When the reaction SiH4(g) + Cl* → SiH3* + HCl(g) (exchange with a surface group; the two bonds swap partners) at a surface Ge atom next to Si on Si(001)-(2×1):Cl (lateral cell area of 2.36 nm²) is calculated with r²SCAN+rVV10 (remark: other bonds change too), the difference in zero-point energy between the separated products and the separated reactants (products minus reactants) is -0.01 eV.
We ran r²SCAN+rVV10 on the etch step (*Si)(*SiH)2SiH + Cl2(g) → (*Si)(*SiH)2SiCl + HCl(g) (Cl2 replacing H) on Si(110) with a monolayer of H (one on each outermost Si atom) (1.25 nm² slab model) and found that its zero-point correction ΔE_ZPE to the energy of reaction from isolated reactants to isolated products is -0.02 eV.
We ran r²SCAN+rVV10 on the reaction Si-N + HCl → Si-Cl + H-N of one molecule with one Si-N bond in amorphous phase of Si3N4 (at a typical 1.8 Å bond making Si–N–Si angles of 100° and 135°, target Si bonded to 4 N, leaving N to 3 Si) (remark: a learned potential made the glass; other bonds change too; the molecule splits at another bond first) and found that its zero-point energy correction to the reaction energy (relative to the free gas and the empty glass) is 0.18 eV.
We ran r²SCAN+rVV10 on the reaction O-SiH2I* + H → O-SiHI* + H2 (hydrogen abstraction by a radical; following O-H* + SiH2I2 → O-SiH2I* + HI; the grafted Si is bonded to one O of the surface) on α-cristobalite SiO2(101) surface with 4.9 single silanol groups/nm² (lateral cell size 1.63 nm²) and found that its ΔZPVE from isolated reactants to isolated products is 0.01 eV.
When the reaction Hf-O + HF → Hf-F + H-O of one molecule with one Hf-O bond in amorphous phase of HfO2 (local geometry of one bond selected for a low transition state: length 2.08 Å, Hf–O–Hf angles involving it 106° and 147°, 6 O nearest neighbours at the attacked Hf, 3 Hf at the leaving O) is calculated with r²SCAN+rVV10 (remark: a learned potential made the glass; other bonds change too; the molecule falls apart with no barrier; the attacked bond doesn't fully break), the zero-point energy correction to the reaction energy (relative to the free gas and the empty glass) is 0.12 eV.
We ran r²SCAN+rVV10 on the reaction Cl* + H* → HCl(g) (recombinative desorption) at neighbouring atoms of two dimers in one row (Si-Cl and Si-H) on otherwise clean Si(001)-2×1 in which one C atom replaces the first atom's dimer partner (lateral cell area of 2.36 nm²) and found that its change in zero-point energy on reaction to the separated products is -0.08 eV.
We ran r²SCAN+rVV10 on the etch step *RuO + *O → RuO2(g) (the Ru is an adatom, and takes O from the terrace) on Ru(0001) whose terrace holds 4.0 O atoms per nm² (A = 1.01 nm² per surface cell) (remark: a structure isn't fully relaxed; its electronic state is in doubt; the open-shell product is less sure) and found that its zero-point vibrational energy correction to the reaction energy, final state the separated products is -0.05 eV.